B2 LuAu [Pm-3m, no. 221], relaxed using the r2SCAN functional
functional: r²SCAN+SOC + Boltzmann transport with a constant mean free path
remark: not checked against measurements
transverse orbital magnetoresistance Δρ/ρ (averaged over three axes, with field times mean free path at 100 T nm): 0.62 %
transverse orbital magnetoresistance Δρ/ρ (averaged over three axes, with field times mean free path at 1000 T nm): 20 %
longitudinal orbital magnetoresistance Δρ/ρ (averaged over three axes, with field times mean free path at 100 T nm): 0.13 %
longitudinal orbital magnetoresistance Δρ/ρ (averaged over three axes, with field times mean free path at 1000 T nm): 3.9 %

PH$_{3}$ adsorbate on an unpassivated Si$_{0.5}$Ge$_{0.5}$(100) substrate, p(2×2) buckled-dimer reconstruction, not dissociated, surface concentration 0.82E14 cm-2
functional: HSE06-D3//r²SCAN+rVV10
remark: the same calculation in r2SCAN+rVV10 missed its lab check; one random arrangement of the alloy
adsorption energy (negative if bound): -1.38 eV

the gas-phase dissociative ionization e⁻ + Si(NHtBu) → Si + NHtBu⁺ (rearranged) + 2 e⁻
functional: r²SCAN-D4//ωB97X-D3(BJ)
remark: not checked against measurements
thermochemical threshold energy at 0 K: 9.11 eV

P2* on Si-terminated IrSi(011) (setting with b < a < c)
functional: rev-vdW-DF2
shortest bond from adsorbate P to surface Ir: 2.35 Å
shortest bond from adsorbate P to surface Si: 2.77 Å
P-P bond length within the adsorbate: 2.31 Å

the reaction WF6* + SiCl3* → WF5* + SiCl3F* on Si-terminated tetragonal WSi2(112)
functional: r²SCAN+rVV10//rev-vdW-DF2
remark: this method puts whole depositions too far uphill
reaction energy (each species adsorbed separately): 0.14 eV

gas-phase protolysis Pt(CH3)2(cod) + CH3OH → Pt(CH3O)(CH3)(cod) + CH4, cod: 1,5-cyclooctadiene
functional: r²SCAN-D4//ωB97X-D3(BJ)
remark: the same calculation in ωB97M-V missed its lab check on activation energies
activation enthalpy at 298 K (from separated reactants, singlet path): 103.8 kJ/mol

amorphous HfO$_{2}$ with 6.7×10¹⁴ OH/cm², reaction O-[C6H11]* + HfCl4 → O-HfCl3* + [C6H11]Cl at a full inhibitor layer of 3-hexyne (bound by hexyne + H* → C6H11*; 2.5 per nm²), 1.19 nm² periodic slab model
functional: HSE06-D3(BJ)//r²SCAN+rVV10
remark: not checked against measurements; one patch of a glass that a learned potential made
reaction energy (from the separated reactants to the adsorbed products): -1.12 eV

bare (001) face of TiSi$_{2}$ in the C54 structure (Strukturbericht notation), MoCl5 adsorbed on a full inhibitor layer of butanal (bound by butanal → C4H7O* + H*; 3.8 per nm²), less one molecule per cell,, 1.57 nm² periodic slab model
functional: transition-state theory on r²SCAN+rVV10
remark: not checked against measurements; a better pose may have been missed; the slab has a lower form; with estimated vibrations
Arrhenius activation energy of molecular desorption (400 °C): 2.01 eV
log10 of the prefactor of molecular desorption in s⁻¹ (400 °C): 19.4
log10 of the rate constant of molecular desorption in s⁻¹ (250 °C): 0.0
log10 of the rate constant of molecular desorption in s⁻¹ (400 °C): 4.3
log10 of the rate constant of molecular desorption in s⁻¹ (550 °C): 7.0

bare W(100), one impact of a neutral 15 eV He atom, incident along the normal, on a line that passes 1.86 Å from W at the top and 1.99 Å from W at the top, slab at 0 K
functional: r²SCAN molecular dynamics
remark: one trajectory, not a mean
greatest depth of the He (below the host's highest atom, negative above it): 1.23 Å
closest approach of the projectile to any W atom: 1.15 Å
greatest recoil energy of any of the slab's W atoms: 1.41 eV

reaction [Cu(H$_{2}$O)$_{6}$]²⁺ + C$_{6}$H$_{4}$O$_{2}$²⁻ ⇌ [Cu(C$_{6}$H$_{4}$O$_{2}$)(H$_{2}$O)$_{2}$] + 4 H$_{2}$O in aqueous solution, ligand, in any protonation state: catecholate
functional: r²SCAN-D4/SMD//B3LYP-D4 with no outer waters
remark: the same calculation in ωB97M-V/SMD missed its lab check; the method's mean absolute error on like measurements is 8.8 log units; a ligand is largely a radical, so the oxidation state is only formal
log10 of the binding constant at 25 °C: 30.9

zinc-blende GaAs [F-43m], C on As's site, charge -1, atom: As with 4 Ga at 2.45 to 2.52 Å, 3.9 Å from the defect
functional: HSE06 ΔSCF on r²SCAN geometries
remark: such values missed their lab check; one k-point can split like atoms by about 0.3 eV
core-level As 3d binding-energy shift (relative to the perfect crystal): -0.30 eV

electron-impact fragmentation of SiF$_{3}$(O$_{2}$CH) gas into the cation SiF$_{2}$(O$_{2}$CH)⁺ and the atomic anion F⁻
functional: r²SCAN-D4//ωB97X-D3(BJ)
remark: not checked against measurements
thermochemical threshold energy at 0 K: 10.72 eV

elemental silicon, (Zn$_{Si}$ + F$_{i}$) complex, charge 0, spin 1/2, about Cs symmetry, nucleus: Si with 4 Si at 2.36 Å, 3.7 Å from the atom with the most spin, mean of 2 alike
functional: PBEsol on HSE06 geometries
net spin on the atom (in its Voronoi cell): 0.023 electrons

H2S adsorbed on 4H-SiC(0001), with one H on each top Si atom, coverage 1.02 per nm², intact
functional: r²SCAN+rVV10
remark: not checked against measurements
adsorption energy (negative if bound): -0.11 eV

initially bare Mo(100), after adsorbing 2.5 Cl per nm², 0.79 nm² cell
functional: r²SCAN+rVV10
remark: r2SCAN+rVV10's magnetism here may be an artefact
mean Bader charge before the modification (surface Mo bonded to 1 Cl of the added atoms): -0.10 e
mean Bader charge after the modification (surface Mo bonded to 1 Cl of the added atoms): 0.23 e
mean length of the intact back bonds to Mo before the modification (surface Mo bonded to 1 Cl of the added atoms): 2.713 Å
mean length of the intact back bonds to Mo after the modification (surface Mo bonded to 1 Cl of the added atoms): 2.821 Å

O/RuAl(110) with 16.0 O atoms nm⁻² adsorbed on the originally clean surface, in-plane supercell area: 1.00 nm2
functional: r²SCAN+rVV10
remark: a rebuilt layer, which a real surface needn't reach; r2SCAN+rVV10's magnetism here may be an artefact; this method missed its lab check on level shifts
work function: 4.96 eV
change in work function from the unmodified surface: 0.13 eV